Simulation summary

We ran optB88-vdW//rev-vdW-DF2 on the elementary step Al(CH₃)F₂* + * → Al(CH₃)F* + F* on Ni₂Al₃(101̄1) with Al termination (remark: this method puts whole depositions too far uphill) and found that its energy change of the surface reaction, each species adsorbed on its own is 0.47 eV.

When BH2 adsorbed on Mo(321) precovered with 16.2 B per nm² (1.11 nm² cell) is calculated with rev-vdW-DF2 (remark: this method missed its lab check on clean surfaces; the search may have missed a lower arrangement of the layer), the formation energy with BH₃(g) and H₂(g) as reference states is -2.20 eV and the change in E_ads with respect to the pristine surface (positive = less strongly bound) is 0.55 eV.

We ran HSE06 ΔSCF on a Si atom (bonded to 3 O at 1.65 to 1.70 Å and 1 Si at 2.36 Å; 1.3 Å from the defect's centre; 1.5 Å into the amorphous SiO2 from the interface) at an O vacancy (charge -2; 0.4 Å into the amorphous SiO2 from the interface) in a stack of SiO2 on Si3N4 (remark: atoms' shifts narrowly missed their lab check; one small model of the interface; the carrier is trapped on other atoms nearby; the frozen core made Si's shifts 12% too large in test molecules) and found that its Si 2p core-level shift relative to the same atom in the defect-free structure is -2.47 eV.

When ZnTe (F-43m) with Cl replacing 1.56% of the Te atoms (2.8×10²⁰ cm⁻³) (periodic array of neutral dopants, at the undoped r2SCAN+rVV10 lattice, no spin-orbit coupling) is calculated with LAK on r²SCAN geometries (remark: not checked against measurements), the change in VBM energy due to doping, with the host atom cores as reference is -0.031 eV, the spectral weight retained by the valence band edge is 97 % and the Cl character of the VBM is 0.2 %.

When a substitutional Cd impurity at the Ga site paired with a Ga vacancy in gallium mononitride (GaN) (net spin 2 μB at charge -2 and 1 μB at charge -3) is calculated with HISS (remark: the pair isn't bound at some charges; this method missed its lab check), the (2−/3−) defect level above the top of the valence band is 2.56 eV and the (2−/3−) defect level below the bottom of the conduction band is 1.50 eV.

We ran r²SCAN+rVV10 on the band of the bend of OH bonded to two Al (the higher in wavenumber of 2 such; 5 modes per cell) at the reacting site before the step O-H* + Ru(EtCp)2 → O-Ru(EtCp)* + EtCpH on hydroxylated α-Al2O3(0001), with 15.3 bridging OH per nm² (1.4 nm² cell) (remark: such values missed their lab check in r2SCAN+rVV10) and found that its intensity-weighted centroid of the harmonic frequencies is 932 cm-1 and its ω_harm (D in place of H) is 699 cm-1.

When a Ga atom (neighbours O at 1.86, 1.87, 1.95 and 2.17 Å; H at 1.75 Å; nearest metal Ga at 2.93 Å; 1.75 Å from the defect) at an O vacancy holding one H (charge +1; as H on metal; the missing O was bonded to 1 In, 1 Ga and 1 Zn; nearest metals Ga at 1.9 Å, In at 2.2 Å, Zn at 2.2 Å, Ga at 3.4 Å and Ga at 3.6 Å) in amorphous In-Ga-Zn oxide (In:Ga:Zn = 1:4:1) is calculated with r²SCAN ΔSCF (remark: not checked against measurements; a learned potential made the glass; without the cell's charged background, about 0.2 eV higher per unit of positive charge), the Ga 2p core-level binding energy shift relative to the Ga average in the defect-free film is 0.43 eV.

When the gas-phase dissociative ionization e⁻ + TeH(NHtBu) → Te(NHtBu) + H⁺ + 2 e⁻ is calculated with CCSD(T)//ωB97X-D3(BJ) (remark: not checked against measurements), the thermochemical threshold at 0 K is 16.16 eV.